| Formula | Method | Remark | Distance to the nearest H atom (at its lowest site) [Å] | Height above the clean surface's outermost atom (at its lowest site) [Å] | Magnitude of its Hirshfeld spin moment (at its lowest site) [μB] |
|---|---|---|---|---|---|
| isolated Nb adatom on H-covered Ru(0001) (1 ML H, fcc sites) | r²SCAN+rVV10 | the adatom is metastable, as it's lower once it enters or rearranges the surface | 2.00 | 0.84 | 0.00 |